Calculated properties

## amorphous phase of In-Ga-Zn-O with 1:4:1 cation stoichiometry, O atom (bonded to 2 Ga and 1 Zn; 2.84 Å from the defect) at interstitial H (charge -1; as H on metal; nearest metals Ga at 1.7 Å, Zn at 1.9 Å, Ga at 2.5 Å, Ga at 2.6 Å and Ga at 3.2 Å)
r2SCAN results
remark: not checked against measurements; a learned potential made the glass; usually not the lowest form at this charge; without the cell's charged background, about 0.2 eV higher per unit of positive charge; with the core hole its sign may differ
initial-state O 1s binding-energy shift (relative to its element's mean in the defect-free film): -0.06 eV
initial-state O 1s binding-energy shift (relative to the same atom without the defect): 0.11 eV

## HF/H3O⁺ attack on the Si-N bond of SiF2-NH in the cyclic Si3N4 model cluster SiF2NH(SiH2NH)3 in aqueous solution, explicit solvation by 3 extra waters, 1 molar etchant in preassociated form, associative channel
ωB97M-V/SMD//B3LYP-D4 results
remark: this method missed its lab check; in ωB97M-V/SMD it lies below a neighboring minimum, so is no barrier from that side
Gibbs energy of the second transition state relative to the separated reactants (H transfer, 25 °C): -8.7 kJ/mol

## the gas-phase dissociation MnCp(OH) → MnCp + OH
CCSD(T)//ωB97X-D3(BJ) results
remark: not checked against measurements
bond dissociation energy at 0 K: 4.21 eV

## indium gallium oxide (amorphous, 1 In per 2 Ga), metal with a share of the trapped electrons at an O vacancy holding one H (charge -1; with two electrons trapped on metals)
HSE06 ΔSCF on r2SCAN geometries results
remark: not checked against measurements; a learned potential made the glass; without the cell's charged background, about 0.2 eV higher per unit of positive charge; some sites may ionize in a larger cell; some sites aren't minima in HSE06; some sites include a lasting rearrangement of the glass; most sites are probably less stable than at charge +1
core-level In 3d binding-energy shift (relative to its element's mean in the defect-free film, mean over 28 sites where that is In): -0.54 eV
core-level In 3d binding-energy shift (relative to its element's mean in the defect-free film, lowest of 28 sites where that is In): -1.21 eV
core-level In 3d binding-energy shift (relative to its element's mean in the defect-free film, highest of 28 sites where that is In): 0.05 eV
core-level In 3d binding-energy shift (relative to its element's mean in the defect-free film, mean over the 5 sites where it's bonded to 3 O): -0.60 eV
core-level In 3d binding-energy shift (relative to its element's mean in the defect-free film, mean over the 13 sites where it's bonded to 4 O): -0.51 eV
core-level In 3d binding-energy shift (relative to its element's mean in the defect-free film, mean over the 6 sites where it's bonded to 5 O): -0.57 eV

## InF3(01-12), reaction In(N2H4)* + N2H4(g) → In(N2H4)2* at a top In atom (originally bonded to 6 F), 1.17 nm² cell
r2SCAN+rVV10 results
remark: not checked against measurements; a state may be metastable
reaction energy of the ligand's uptake: -1.48 eV

## ScAl (Pm-3m, #221), Fe diffusion by exchange with a vacancy, Al-site species + V_Al pair, chemical-potential range cut off by elemental precipitation or spontaneous vacancies, stability against other compounds not imposed
optB86b-vdW on r2SCAN geometries results
remark: the same calculation in r2SCAN missed its lab check; the whole cell distorts, so it may depend on the cell's size; an upper bound; diffusion in real samples may be far faster
activation energy of diffusion with equilibrium vacancies (Sc-rich): 3.00 eV
activation energy of diffusion with equilibrium vacancies (Al-rich): 3.95 eV

## TiN(100) surface without adsorbates, one impact of a neutral 15 eV Ar atom, normal impact, line of incidence missing the top N by 1.08 Å and the Ti 0.2 Å below the top by 1.12 Å, substrate at 0 K, z measured downward from the highest host atom, z < 0 above
r2SCAN molecular dynamics results
remark: one trajectory, not a mean
depth of the projectile (at 1.3 fs): -3.94 Å
depth of the projectile (at 8.9 fs): -3.29 Å
depth of the projectile (at 16.6 fs): -2.64 Å
depth of the projectile (at 24.4 fs): -1.99 Å
depth of the projectile (at 33.3 fs): -1.36 Å
depth of the projectile (at 38 fs): -1.14 Å

## O vacancy with added NH near the interface of SiO2 on the polar faces of 4H-SiC, depth 0.7 Å in a-SiO2 from interface 2, on C-face 4H-SiC (000-1)
HISS results
remark: one site in one model; shallow levels aren't counted
stable charge with the Fermi level at the VBM of 4H-SiC: 1 e
stable charge with the Fermi level at the CBM of 4H-SiC: 0.00 e

## lanthana (P-3m1, #164), A-type phase, stretched along [2-1-10] under uniaxial stress
PBEsol results
remark: past the first instability in r2SCAN
true tensile stress (at 22.5% tensile strain): 15.6 GPa
true tensile stress (at 23.8% tensile strain): 16.0 GPa
true tensile stress (at 25% tensile strain): 16.1 GPa
true tensile stress (at 26.2% tensile strain): 16.0 GPa
true tensile stress (at 27.5% tensile strain): 15.4 GPa

## polar orthorhombic (Pca21) ZrO2, (011) film at +2% biaxial strain, uniform polarization reversal with oxygen crossing the cation planes, through Pbcm
r2SCAN+rVV10 results
mean travel of the anions relative to the cations: 0.743 Å
effective charge of an anion over its travel: -2.04 e

## third intermediate, H2F3⁻(aq) cleavage of Si-N in Si(CH3)(NH2)2-NHSiH3 (cluster model of SiCN), 3 further explicit waters, etchant at 1 mol/L, associative path; at this point: adduct
ωB97M-V/SMD//B3LYP-D4 results
Si-N Wiberg bond order (bond to the leaving group): 0.60
intrinsic atomic orbital charge on the central Si: 1.72 e
intrinsic atomic orbital charge on the leaving N: -1.17 e

## elementary step RuCl4* + Al* ⟶ RuCl3* + AlCl* on Al-precovered Ru(0001) at 13.8 Al per nm², 1.02 nm² surface supercell
RPBE//rev-vdW-DF2 results
remark: the surface itself rearranges; the barrier may be too low, as DFT didn't follow the whole path
activation barrier from the separately adsorbed reactants: 0.95 eV
energy of the transition state less that on the clean surface, both relative to the gas: 0.45 eV

## pristine Cu(111), surface Cu atom (bonded to 9 Cu, and to As of the adsorbate; 0.1 Å above the adsorbate-free surface's top heavy atom) beside intact adsorbed AsH2(tBu), coverage 1.14 × 10¹⁴ cm⁻²
RPBE ΔSCF on r2SCAN+rVV10 geometries results
remark: its lab check passed, but had no case like this
core-level Cu 2p3/2 binding energy (from the Fermi level, calibrated to one measured line): 933.02 eV
core-level Cu 2p3/2 binding-energy shift (relative to the substrate's own line): 0.21 eV

## rutile TiO2 with 1 W for Ti and 2 N for O in 16 formula units, lowest arrangement found, stress-free, space group Fmm2, the ideal rutile cell's axes a ≤ b
PBEsol results
remark: not checked against measurements; the cell is polar, so this may be a frozen ferroelectric's response; undoped rutile TiO2 comes out much too soft; includes local shifts around the defects
ionic polarization from formal charges: 19.4 μC/cm²

## reaction Ti(N(CH3)2)Cl* → TiCl* + N(CH3)2* on Si/Ti-terminated C54-TiSi2(131) (axes a < b < c)
RPBE//rev-vdW-DF2 results
remark: the saddle has no imaginary mode on a rigid slab
activation barrier from the adsorbed reactant: 1.21 eV

## rock salt ZnO with S on 4.17% of the anion sites, Zn48O46S2 supercell, zero stress
LDA results
remark: the same calculation in r2SCAN+rVV10 missed its lab check
energy relative to the wurtzite phase: 252.4 meV per formula unit

## ZrSiO4 (I41/amd), F on O's site next to a vacancy of Zr, in its lowest form at each charge
HSE06 results
remark: not checked against measurements
transition level above valence band (-1/-3): 1.89 eV
pressure coefficient of the transition level's height above the valence band (-1/-3): 15 meV/GPa
pressure coefficient of the transition level's depth below the conduction band (-1/-3): 13 meV/GPa

## β-Si3N4(0001) with 6.0 NH2 and 6.0 NH per nm², etch step (*N)2(*NH)Si(OCH3) + HF(g) → (*N)2(*NH)SiF + CH3OH(g) (HF replacing OCH3), 1.50 nm² cell
HSE06-D3(BJ)//r2SCAN+rVV10 results
remark: r2SCAN+rVV10 missed its lab check on barriers
activation barrier (from the adsorbed state): 2.13 eV

## interstitial F in amorphous Ga-Zn oxide (Ga:Zn = 1:1), at a site where it rests at charge -1 as a fluoride ion, with F bonded to Zn at 2.01 Å, Zn at 2.03 Å, Zn at 2.43 Å, Fermi level at the conduction band minimum, against ½F2
HSE06 (relaxed in HSE06) results
remark: a learned potential made the glass; not checked against measurements; one site in one model; includes a lasting rearrangement of the glass
formation energy (charge -1): -4.22 eV

## K at an Ru site in a-Ru80P20, arithmetic mean over sites
PBEsol on r2SCAN geometries results
remark: not checked against measurements; a learned potential made the glass; only 1 site gave a value; sites were chosen for an easy hop of the host's atom
binding energy to a neighbouring Ru vacancy (positive if they attract): 1.17 eV

## tetragonal P4mm PbTiO3(001) ferroelectric capacitor with Rh(001) electrodes under short-circuit boundary conditions, 16 cation planes thick, TiO2 bottom and PbO top terminations, fcc Rh coherently strained to the film, atomically sharp monodomain model, downward polarization (away from the top interface)
r2SCAN+rVV10 results
remark: not checked against measurements; carriers spilled into the film in r2SCAN+rVV10, so barriers and fields reflect a pinned band edge, not the interface
out-of-plane zero-field polarization of the structure in the film's middle: 65.3 μC/cm²
electric displacement field in the film's middle: 62.7 μC/cm²

## an extra Ni atom in amorphous GeO2, charge +3, mean over cells' lowest sites
r2SCAN results
remark: this method missed its lab check; a learned potential made the glass; charge or spin leaves the guest in some cells; an electronic state is unsure
distance from Ni to its nearest atom: 1.93 Å

## rupture of the Si–N linkage of Si(NH2)(OH)2-N(SiH3)2, a molecular model of silicon nitride, by HF together with HCl in aqueous medium, explicit solvation by 3 extra waters, 1 molar etchant in preassociated form, associative channel
PBE0-D3(BJ)/SMD//B3LYP-D4 results
remark: this method missed its lab check; the change with temperature is unreliable; probably overstates the barrier, as another protonated group would leave first; ωB97M-V's Si-N barriers are far below those from measured etch rates
log10 of the Eyring rate per bond in s⁻¹ (80 °C, 1 mol/L of preassociated etchant): 8.9

## amorphous phase of In-Ga-Zn-O with 5:1:3 cation stoichiometry, Ga atom (bonded to 4 O; 2.49 Å from the defect) at interstitial H (charge +1; as a hydroxyl; nearest metals Ga at 2.5 Å, In at 2.6 Å, In at 2.6 Å, In at 2.9 Å and In at 3.1 Å)
r2SCAN results
remark: such values missed their lab check; a learned potential made the glass; the sign means little, as η is near 1
quadrupole coupling C_Q of ⁷¹Ga: 19.6 MHz
field-gradient asymmetry η: 0.99

## hafnium orthosilicate (I4_1/amd, #141), substitutional Y impurity at the Hf site next to a substitutional F impurity at the O site (Y_{Hf}–F_{O}), charge 0, Cs symmetry, local vibrational mode: the only one, mainly a stretch of Si-F, in a phonon gap
HSE06 at r2SCAN's lattice results
remark: its lab check passed, but had no case like this
harmonic wavenumber: 760 cm-1

## cubic diamond (carbon), substitutional Co dopant (Co_{C}), N↑ − N↓ equivalent to 0 μB at q = +1 and 1 μB at q = 0
r2SCAN results
remark: such values missed their lab check
relaxation energy (charge +1, from the geometry of charge 0): 0.25 eV
Huang Rhys factor (charge +1, from the geometry of charge 0): 5.2
effective phonon energy (charge +1, along the +1/0 configuration coordinate): 48 meV
relaxation energy (charge 0, from the geometry of charge +1): 0.23 eV
Huang Rhys factor (charge 0, from the geometry of charge +1): 4.8
effective phonon energy (charge 0, along the +1/0 configuration coordinate): 48 meV

## wurtzite GaN (P63mc), In on Ga's site next to Li on Ga's site, charge -2, Cs symmetry
PBEsol at r2SCAN's lattice results
mean distance from Li to 4 N neighbours (for the defect's Li): 2.017 Å

## clean InN(10-10), reaction H2O(g) → OH* + H* (dissociative adsorption; OH goes to the In atom and H to the N atom) at two top atoms that face each other across a trough (bare In and bare N), 1.61 nm² cell
r2SCAN+rVV10 results
zero-point correction to the adsorption energy before reaction: 0.08 eV
zero-point correction to the reaction energy (from the separated reactants to the product): 0.08 eV

## second intermediate along the reaction coordinate for Al–N cleavage by HF2⁻ in water (AlN modeled as an AlCl2(H2O)-NHAl(OH)2(H2O) cluster), 3 further explicit waters, etchant at 1 mol/L, a path on which the metal first binds the new group; at this point: with the bond whole and a new group other than water on the metal
B3LYP-D4/C-PCM results
Al-N distance (bond to the leaving group): 1.929 Å

## indium zinc oxide (amorphous, 1 In per 3 Zn), Zn atom (bonded to 4 O; 3.65 Å from the defect) at interstitial H (charge -1; as H on metal; nearest metals In at 1.8 Å, Zn at 2.5 Å, Zn at 2.6 Å, Zn at 2.7 Å and Zn at 3.2 Å)
LAK on r2SCAN geometries results
remark: such values missed their lab check; a learned potential made the glass; usually not the lowest form at this charge
quadrupole coupling C_Q of ⁶⁷Zn: -16.7 MHz

## monoclinic hafnia, substitutional Zr impurity at the Hf site next to a substitutional Lu impurity at the Hf site (Zr_{Hf}–Lu_{Hf}), charge 0, spin 1/2, about C1 symmetry, nucleus: Hf with 7 O at 2.04 to 2.21 Å, 2.21 Å from the atom with the most spin
DD-PBE0 on HSE06 geometries results
net spin on the atom (in its Voronoi cell): -0.012 electrons

## O-containing N vacancy near the interface of a SiO2 layer on Si3N4, 1.8 Å from interface 1 on the amorphous Si3N4 side
TASK results
remark: one site in one model; the same calculation in HSE06 missed its lab check
transition level above valence band of amorphous Si3N4 (+1/-1): 2.04 eV